Compound & Symmetry & System & Method & Theoretical largest spacing between adjacent energy levels near the Fermi level [eV] & Theoretical highest occupied to lowest unoccupied eigenvalue gap [eV] \\
\hline
Cs2CaCd2Te4 & C2/m & neutral Te vacancy (3-fold site), 36-atom cell & DSH & 2.470 & 2.470 \\